Calculated properties

formula	space group	case	theory	remark	result
aminated monoclinic HfO2(001) (3.8 bridging NH2/nm², 3.8 bridging OH/nm²) after adsorption of 7.6 HF/nm²	-	removal of one surface atom as HfF4(g), 1.05 nm^2 surface supercell	RPBE//r2SCAN+rVV10	not checked against measurements; a rebuilt layer, which a real surface needn't reach; an upper bound; the starting surface has a lower form	ΔE_removal at the most favorable site found, with any ligands drawn from the surface 2.50 eV
α-cristobalite SiO2(101) with 4.9 single silanols per nm²	-	surface O atom (bonded to Si, and to In of the adsorbate; 0.4 Å below the adsorbate-free surface's top heavy atom) beside the adsorbed product of the step O-InCl2* + Sb(SiMe3)3 → O-InCl(Sb(SiMe3)2)* + SiMe3Cl (earlier: InCl3 monomer binds at O-H and loses Cl as HCl), coverage 0.61 per nm²	r2SCAN+rVV10	the product may have lower forms	O–Si bond length 1.59 angstrom; bond length between surface O and adsorbate In 2.03 angstrom
a Ge dangling bond (backed by three Ge) near the interface of GeO2 on Ge(111)	-	1.0 Å into the Ge from interface 1, total charge 0, reaction: Ge• + H2 → Ge-H + H	LC-ωPBE	one path at one site in one model; may include a change elsewhere in the stack; not checked against measurements	ΔE_rxn (separated reactants → separated products) 1.24 eV
α-gallium nitride	-	interstitial Ta, total magnetization (μB): 1 for q = +2, 0 for q = +1, metastable minimum for q = +2	HSE06	the same atoms are lower as another defect	generalized coordinate change ΔQ, charge states +2/+1 6.35 amu^½ Å; largest atom displacement on changing charge state, +2/+1 0.42 angstrom
the aqueous conversion of [Mn(C3H4N2)2(H2O)5]²⁺ (pentagonal bipyramidal, sextet, ligand bound by 2 ring N, protonated at ring N ×2) to [Mn(C3H4N2)2(H2O)3]²⁺ (trigonal bipyramidal, sextet, ligand bound by 2 ring N, protonated at ring N ×2)	-	balanced by liquid water; ligand, in any protonation state: pyrazole	LC-ωPBE-D3(BJ)/SMD//B3LYP-D4 with no outer waters	not checked against measurements	standard Gibbs energy difference (products − reactants) at 25 °C -17.9 kJ/mol
transition state for the gas-phase ligand-exchange reaction SiBr4 + BCl3 → SiBr3Cl + BBrCl2	-	on the singlet potential energy surface	ωB97X-D3(BJ)	-	breaking Si–Br bond length 2.49 angstrom; Mayer bond order of the breaking Si–Br bond 0.69; breaking B–Cl bond length 1.95 angstrom; Mayer bond order of the breaking B–Cl bond 0.82; length of the developing silicon–chlorine bond 2.32 angstrom; MBO of the forming Si–Cl bond 0.69
amorphous 1:4:1 indium-gallium-zinc oxide	-	O atom (neighbours Ga at 1.91 Å (which has 4 O), Zn at 2.06 Å (3 O), Ga at 2.08 Å (5 O), In at 2.16 Å (5 O); 2.48 Å from the defect) at interstitial H (charge -1; as H on metal; nearest metals Zn at 1.6 Å, Ga at 1.8 Å, Ga at 2.4 Å, Ga at 2.8 Å and Ga at 2.9 Å)	LAK on r2SCAN geometries	such values missed their lab check; a learned potential made the glass; usually not the lowest form at this charge; includes a lasting rearrangement of the glass	¹⁷O C_Q -1.67 MHz; EFG asymmetry parameter η 0.20
Si(100)-(2×1), with one Cl on each dimer atom	-	etch step (*Ge)(*Si)(*SiCl)SiCl + Cl2(g) → (*Si)(*SiCl)SiCl2 + *GeCl (Cl2 breaking the Si-Ge back bond; Ge in place of one of the site's Si neighbours), 1.18 nm² cell	HSE06-D3(BJ)//r2SCAN+rVV10	its k-points omit Γ, so the gap may be too wide	calculated pre-reaction bandgap of the thin slab with surface states 1.95 eV; HOMO level of the slab before the etch step (E_vac = 0) -6.48 eV; position of the slab's lowest empty level prior to reaction, with the vacuum level set to zero -4.53 eV; calculated post-step slab gap (thin slab, incl. surface states, free of gaseous products) 2.05 eV; slab HOMO energy vs. vacuum after reaction, with any gas-phase product removed -6.58 eV; lowest unoccupied energy level of the slab relative to vacuum after the reaction step and removal of any gaseous product -4.53 eV
the reaction Co(tmeda)Cl2* + SiCl3* → Co(tmeda)Cl* + SiCl4* on Si-terminated CoSi2(111)	-	tmeda: tetramethylethylenediamine	harmonic transition-state theory on rev-vdW-DF2	this method missed its lab check on barriers; close to its periodic image, so may depend on the cell's size; further bonds break past the saddle	base-10 logarithm of the per-site forward rate constant in s⁻¹ at 200 °C and unit coverages 6.9; base-10 logarithm of the per-site forward rate constant in s⁻¹ at 300 °C and unit coverages 7.9; base-10 logarithm of the per-site forward rate constant in s⁻¹ at 400 °C and unit coverages 8.5
bare α-Al2O3(1-102)	-	etch step CH3Cl(g) → CH3 (on 1 O) + Cl (on 1 Al) (CH3Cl breaking its C-Cl bond), 1.22 nm² cell	HSE06-D3(BJ)//r2SCAN+rVV10	-	calculated pre-reaction bandgap of the thin slab with surface states 5.74 eV; HOMO level of the slab before the etch step (E_vac = 0) -7.38 eV; position of the slab's lowest empty level prior to reaction, with the vacuum level set to zero -1.64 eV; calculated band gap of the thin slab at the transition state, including surface states 4.76 eV; calculated energy gap Eg of the thin slab with its surface states after reaction, before product desorption 5.31 eV
glassy Ga2O3	-	O atom (bonded to 3 Ga; 3.24 Å from the defect) at an O vacancy holding two H (charge 0; as two H on metals; the missing O was bonded to 3 Ga; nearest metals Ga at 1.9 Å, Ga at 2.2 Å, Ga at 2.6 Å, Ga at 2.7 Å and Ga at 2.9 Å)	HSE06 on r2SCAN geometries	such values missed their lab check; a learned potential made the glass	¹⁷O C_Q 5.89 MHz
P vacancy near the pseudomorphic In0.5Ga0.5P/GaAs(001) interface	-	z = 6.3 Å into In0.5Ga0.5P, with z = 0 at interface 1, site surrounded by 2 Ga and 2 In nearest neighbours	HISS	one site in one model; the same calculation in HSE06 missed its lab check	U_eff (q = 0) 0.12 eV; U_eff (q = -1) 0.34 eV
In-Zn-O in the amorphous phase (In:Zn at. ratio 2:1)	-	O atom (bonded to 3 In and 1 Zn; 2.84 Å from the defect) at an O vacancy holding one H (charge +1; as H on metal; the missing O was bonded to 2 In and 1 Zn; nearest metals Zn at 1.8 Å, In at 2.1 Å, In at 2.6 Å, In at 3.7 Å and Zn at 3.8 Å)	HSE06 on r2SCAN geometries	such values missed their lab check; a learned potential made the glass; includes a lasting rearrangement of the glass	¹⁷O C_Q 1.96 MHz
Ga-Zn-O in the amorphous phase (Ga:Zn at. ratio 5:1)	-	O atom (bonded to 2 Ga and 1 Zn; 2.82 Å from the defect) at an O vacancy with one H 2.2 Å away (charge -1; as H on metal; the missing O was bonded to 2 Ga and 1 Zn; the metals nearest to the vacant site are Ga at 1.4 Å, Ga at 1.6 Å, Zn at 2.4 Å, Ga at 2.7 Å and Zn at 3.1 Å)	r²SCAN	such values missed their lab check; a learned potential made the glass; metals trap two of the electrons	¹⁷O C_Q 5.35 MHz; EFG asymmetry parameter η 0.69
oxygen vacancy with 2 incorporated hydrogen atoms near the interface of amorphous La2O3 on amorphous SiO2	-	at a depth of 0.5 Å in amorphous La2O3 from interface 1	r²SCAN	one site in one model; includes a wider rearrangement of the stack; its depth differs with its charge; the same calculation in HSE06 missed its lab check	thermodynamic transition level ε(+2/0) relative to the valence band maximum of amorphous La2O3 2.48 eV
rutile germanium dioxide	#136	complex formed by a Ge vacancy defect and Sb replacing Ge, charge -2, spin 1/2, about C1 symmetry, nucleus: O with 2 Ge at 1.77 to 1.78 Å, 2.94 Å from the atom with the most spin	r2SCAN on HSE06 geometries	in a test radical the isotropic part was over 25% off the all-electron value	¹⁷O isotropic hyperfine coupling constant -8.91 MHz; axial component of the ¹⁷O hyperfine tensor, (A∥ − A_iso)/2 -5.13 MHz
a single Hf adatom at an A step (with a square microfacet) of Pt(111)	-	-	r2SCAN+rVV10	this method missed its lab check on metal adatoms; the adatom is metastable, as it's lower once it enters or rearranges the surface; the slab's magnetism may be an artefact	step-foot adsorption energy, E_ads = E(slab+atom) − E(slab) − E(atom) -9.920 eV
Pt(CH2CHCH2)2* → Pt(CH2CHCH2)(CH2CHCH)* + H* elementary reaction on Si-terminated PtSi ((011) facet, axes b < a < c) with an Cl precoverage of 5.7 per nm²	-	cell cross-section 1.58 nm^2	rev-vdW-DF2	this method missed its lab check on clean surfaces' barriers; the layer rearranges into a higher form than its reference, and a lower one may exist; the barrier may be too low, as DFT didn't follow the whole path	activation energy from the adsorbed reactant 0.95 eV; transition-state energy relative to the gas-phase reactant 0.29 eV; ΔΔE_TS (covered − clean, each vs. gas phase) 3.20 eV
Ga-Zn-O in the amorphous phase (Ga:Zn at. ratio 2:1)	-	O atom (bonded to 3 Ga and 1 Zn; 3.75 Å from the defect) at interstitial H (charge -1; as a hydroxyl; nearest metals Ga at 2.4 Å, Zn at 2.5 Å, Zn at 2.6 Å, Zn at 2.6 Å and Ga at 2.7 Å)	HSE06 on r2SCAN geometries	such values missed their lab check; a learned potential made the glass; metals trap two of the electrons; includes a lasting rearrangement of the glass	¹⁷O C_Q -2.59 MHz
reaction SiCl* → Cl* + Si* on Si-terminated NbSi2(10-12) precovered with 3.9 N per nm²	-	cell cross-section 1.53 nm^2	r2SCAN+rVV10//rev-vdW-DF2	the same calculation in rev-vdW-DF2 missed its lab check on clean surfaces' barriers; the surface itself rearranges; the layer rearranges into a lower form than its reference; the layer has a lower arrangement that the search missed; the search may have missed a lower arrangement of the layer	reverse activation barrier from the separately adsorbed products 0.51 eV
Mo2C	Pbcn	La migration by the vacancy mechanism, on Mo's site, paired with a vacancy of Mo, axes a < c < b	r²SCAN	-	Bader atomic charge of lanthanum in the transition-state configuration 1.23 e; μ(La) at the transition state 0 Bohr magnetons; relaxation volume at the saddle point 11.2 Å³; closest La-C contact in the saddle-point configuration 2.36 angstrom; closest La-Mo contact in the saddle-point configuration 2.85 angstrom
c-indium oxide	-	complex formed by Sn replacing In and C replacing O, charge 0, spin 1/2, on the In site with 6 O at a mean 2.18 Å, about C1 symmetry, nucleus: C with 1 Sn at 2.12 Å and 3 In at 2.15 to 2.40 Å, part of the defect and with the most spin	PBEsol on HSE06 geometries	-	A_iso(¹³C) 58.9 MHz; anisotropic ¹³C HFC A_aniso (A∥ = A_iso + 2A_aniso) 51.5 MHz; net unpaired spin inside the atomic Voronoi polyhedron 0.639 electrons
a single Fe adatom on monolayer h-BN	-	-	r2SCAN+rVV10	this method missed its lab check on metal adatoms	adatom adsorption energy, E_ads = E(slab+atom) − E(slab) − E(atom) -0.390 eV
hydroxylated rutile SnO2(110), with 4.7 terminal OH and 4.7 bridging OH per nm²	-	reaction O-H* + InMe2(dmp) → O-InMe(dmp)* + CH4 (first ligand exchange; dmp = 3-dimethylaminopropyl), 1.29 nm² cell	RPBE//r2SCAN+rVV10	not checked against measurements; sensitive to the slab's thickness	adsorption energy before reaction (negative if bound) 0.42 eV